Simulation summary

H at a subsurface interstitial site of Mo(111), weakest-bound of 8 H_ads per cell (15.5 nm⁻²) taken to its lowest-energy H_sub site ≤ 2.15 Å deep, the rest remaining H_ads by rev-vdW-DF2 => maximal host-lattice displacement u_max produced jointly by all H atoms in the cell 0.53 angstrom, total strain energy of the substrate in the simulation cell, arising from all its H atoms 1.36 eV
subsurface S interstitial at the Rh(211) stepped surface, S in its lowest-energy position at 2.15–4.3 Å depth, 1.4 atoms nm⁻² by rev-vdW-DF2 (remark: metastable, as a structure with a displaced host atom lies lower) => greatest distance moved by a host atom 0.39 angstrom, host-lattice strain energy 2.34 eV
atomic F on the N-terminated ε-TaN(10-11) surface, least tightly bound of 4 adsorbed F per cell (4.8 per nm²), on its energetically most favorable site, with the others kept on the surface by rev-vdW-DF2 => maximal host-lattice displacement u_max produced jointly by all F atoms in the cell 0.22 angstrom, total strain energy of the substrate in the simulation cell, arising from all its F atoms 1.03 eV
O at a subsurface interstitial site of Ru(10-11), O in its lowest-energy position at 2.15–4.3 Å depth, 1.5 atoms nm⁻² by rev-vdW-DF2 => greatest distance moved by a host atom 0.39 angstrom, host-lattice strain energy 2.00 eV
O in-diffusion saddle point for the mixed Co–Si termination of CoSi2(110), 1.2 × 10¹⁴ O atoms/cm², between the preferred subsurface site in the top 2.15 Å and the preferred site 2.15–4.3 Å deep by rev-vdW-DF2 => greatest distance moved by a host atom 0.65 angstrom, host-lattice strain energy 1.92 eV
subsurface interstitial B under the ferromagnetic Ni(100) surface, 1.8 B atoms/nm², lowest-energy site within 2.15 Å below the surface by rev-vdW-DF2 (remark: a host atom moved far off its site) => greatest distance moved by a host atom 1.42 angstrom, host-lattice strain energy 0.82 eV
Si-terminated hexagonal MoSi2(10-11) slab with P in a subsurface interstitial position, P in its lowest-energy position at 2.15–4.3 Å depth, 1.4 atoms nm⁻² by rev-vdW-DF2 (remark: metastable, as a structure with a displaced host atom lies over 1 eV lower) => greatest distance moved by a host atom 0.65 angstrom, host-lattice strain energy 4.52 eV
interstitially dissolved S in the subsurface region of Ti5Si3(0001) terminated by Si and Ti, 2.1 S atoms/nm², lowest-energy site within 2.15 Å below the surface by rev-vdW-DF2 => greatest distance moved by a host atom 0.18 angstrom, host-lattice strain energy 0.35 eV
O in-diffusion saddle point for the Si termination of ZrSi2(021), axes c < a < b, the most weakly bound atom of an adsorbed layer of 9.8 O atoms/nm² (6 per cell), with the others left on the surface, between its most stable site on the surface and that up to 2.58 Å deep by rev-vdW-DF2 (remark: magnetic, but relaxed without spin) => maximal host-lattice displacement u_max produced jointly by all O atoms in the cell 1.50 angstrom, total strain energy of the substrate in the simulation cell, arising from all its O atoms 3.31 eV
F at a subsurface interstitial site of the Ni-terminated δ-phase Ni2Si(100) surface, axis convention b < a < c, θ(F) = 1.9 nm⁻², preferred site between 2.15 and 4.3 Å deep by rev-vdW-DF2 (remark: metastable, as a structure with a displaced host atom lies lower) => greatest distance moved by a host atom 0.89 angstrom, host-lattice strain energy 2.15 eV
subsurface interstitial N under the Al/Ru-terminated RuAl(110) surface, 1.3 N atoms/nm², most stable site up to 2.15 Å deep by rev-vdW-DF2 => greatest distance moved by a host atom 0.60 angstrom, host-lattice strain energy 0.84 eV
N occupying an interstitial site under the Si-terminated (021) face of C49-TiSi2, axes a < c < b, 1.2 N atoms/nm², most stable site up to 2.37 Å deep by rev-vdW-DF2 (remark: the real surface would probably be partly covered by its own adatoms) => greatest distance moved by a host atom 0.35 angstrom, host-lattice strain energy 0.68 eV
transition state for O diffusion into Ir(100), between the most stable adsorbed and absorbed (≤ 2.15 Å deep) states of O, at 1.7 atoms/nm² by rev-vdW-DF2 (remark: the real surface reconstructs, unlike this one) => greatest distance moved by a host atom 0.79 angstrom, host-lattice strain energy 2.72 eV
subsurface interstitial C under the Al-terminated NiAl(100) surface, 1.5 C atoms/nm², most stable site up to 2.15 Å deep by rev-vdW-DF2 (remark: a host atom moved far off its site; metastable, as a structure with a displaced host atom lies lower) => greatest distance moved by a host atom 1.42 angstrom, host-lattice strain energy 1.17 eV
subsurface interstitial F under the Si-terminated IrSi(011) surface, axes b < a < c, 1.3 F atoms/nm², most stable site 2.15 to 4.3 Å deep by rev-vdW-DF2 (remark: a whole plane shifted sideways, so it may depend on the slab's size) => greatest distance moved by a host atom 0.74 angstrom, host-lattice strain energy 2.22 eV
atomic N on the Si/Ti-terminated TiSi(210) surface, axes b < c < a, the most weakly bound atom of an adsorbed layer of 10.3 N atoms/nm² (10 per cell), with the others left on the surface, most stable site by rev-vdW-DF2 (remark: the layer reconstructs the surface, and other reconstructions may be lower; metastable, as a structure with one of the layer's atoms under the surface lies lower) => maximal host-lattice displacement u_max produced jointly by all N atoms in the cell 2.09 angstrom, total strain energy of the substrate in the simulation cell, arising from all its N atoms 8.96 eV
transition state for P diffusion into Cu(100), 1.7 P atoms/nm² coverage, between the energetically preferred surface site and the preferred site 2.15 to 4.3 Å below the surface by rev-vdW-DF2 (remark: the saddle leads to a state with a displaced host atom) => greatest distance moved by a host atom 0.52 angstrom, host-lattice strain energy 2.19 eV